DFT results

| Formula | Symmetry | System | Method | Remark | Result |
|---|---|---|---|---|---|
| Ni₆In₂N | Fm-3m | - | PET-OMAD-S (machine-learned potential) | - | frequency of the lowest Γ-point optical mode (negative values denote imaginary frequencies) 89.20 1/cm |
| CsKSe | P4/nmm | - | MS-B86bl | - | heat of formation -1.09 eV atom⁻¹ |
| Nb₂Cr₃Mo | R-3m | -1% biaxial strain in the (0001) plane | hybrid DFT (HSE06) | without LO-TO splitting | maximum zone-center phonon frequency (no LO-TO splitting) 403 1/cm |
| Ga3BP4 | R3m | +2% uniaxial strain along [0001] | DFT (r2SCAN) | doubtful | average high-frequency dielectric constant 9.657; long-wavelength index of refraction (isotropic average) 3.108 |
| NiPtSb2 | P-3m1 | - | DFT (LDA) | - | DOS within ~0.4 eV of EF 0.512 states/eV per atom |
| TiNiCuSi₂ | I-4m2 | - | r2SCAN+rVV10 | - | DOS within ~0.2 eV of EF 0.361 states/eV per atom |
| InGa₃P₃Sb | R3m | - | hybrid DFT (HSE06) | - | calculated min. direct gap 0.329 eV |
| In2Ga2PAs3 | P3m1 | - | CAM-B3LYP | - | calculated min. direct gap 2.730 eV |
| PtPN | P2₁3 | - | DFT (r2SCAN) | - | heat of formation -0.37 eV atom⁻¹ |
| PbAgBi | P6₃mc | - | DFT (r2SCAN) | - | frequency of the lowest Γ-point optical mode (negative values denote imaginary frequencies) 28.24 1/cm |
| BaAgSn | Imm2 | - | PET-OMat-S (machine-learned potential) | without LO-TO splitting | maximum zone-center phonon frequency (no LO-TO splitting) 124 1/cm |
| zinc-blende BeS | F-43m | +2% biaxial strain in the (111) plane | GAM | - | ΔE vs. the undeformed cell 7.221 meV per atom; average in-plane stress (tensile positive) 3.981 GPa |
| Cu3Au-type Pt₃Sn | - | -2% biaxial strain in the (001) plane | MS0 | - | DOS within ~0.2 eV of EF 0.288 states/eV per atom; average electron speed at the Fermi level 3.481 10⁵ m/s; ΔE vs. the undeformed cell 14.34 meV per atom; average in-plane stress (tensile positive) -6.964 GPa |
| Ag₂Al₂SSe₃ | C2 | - | DFT-PBEsol | - | frequency of the lowest Γ-point optical mode (negative values denote imaginary frequencies) 23.44 1/cm |
| CdGeAsSb | Cc | +2% biaxial strain in the (100) plane | DFT (LDA) | without LO-TO splitting | maximum zone-center phonon frequency (no LO-TO splitting) 241 1/cm |
| MgTiCuZn | F-43m | at 20 GPa | DFT (LDA) | - | DOS within ~0.2 eV of EF 0.467 states/eV per atom; average electron speed at the Fermi level 4.504 10⁵ m/s |
| Pb2Cd2S3Te | Pm | - | DFT (r2SCAN) | - | hole effective mass (harmonic mean over directions) 0.621 m_0 |
| Al₂PAs | P3m1 | +1.2% biaxial strain in the (0001) plane | GFN1-xTB (tight binding) | - | frequency of the lowest Γ-point optical mode (negative values denote imaginary frequencies) 69.26 1/cm |
| Zr₃VCN | Imm2 | on the lattice of Ti3VCN | DFT (r2SCAN) | - | calculated VBM–CBM gap 0.00 eV |
| KYS₂ | R-3m | +1% biaxial strain in the (11-20) plane | r2SCAN+D3(BJ)-ATM | without LO-TO splitting | maximum zone-center phonon frequency (no LO-TO splitting) 275 1/cm |
| KGaSSe | R3m | on the lattice of TlGaSSe | vdW-DF2 | - | calculated VBM–CBM gap 0.00 eV |
| Zn2GaAl | C2/m | at 8 GPa | MACE-MPA-0 (machine-learned potential) | without LO-TO splitting | maximum zone-center phonon frequency (no LO-TO splitting) 287 1/cm |
| Fe₃CoPd₂ | P4/mmm | on the lattice of Fe3CoNi2 | rVV10 | - | DOS within ~0.2 eV of EF 1.122 states/eV per atom; spin polarization around the Fermi energy 28.89 %; maximum site-projected spin moment 2.502 Bohr magnetons |
| TiMoSi2C4 | P3m1 | - | DFT (r2SCAN) | - | heat of formation 0.01 eV atom⁻¹ |